Simulation summary

Q: What does RPBE on r2SCAN geometries give for Sc impurity in RuTi (Pm-3m) (chemical potentials bounded by the elemental phases or spontaneous vacancy formation, competing compounds not considered) (remark: the same calculation in r2SCAN missed its lab check; may not be converged with the cell's size; this route is in doubt)?
A: The activation energy for Ru-vacancy-mediated diffusion at equilibrium under Ru-rich conditions, referenced to the most stable site is 9.82 eV and the equilibrium activation energy Q for diffusion via Ru vacancies in the Ti-rich limit, measured from its lowest-energy site is 5.38 eV.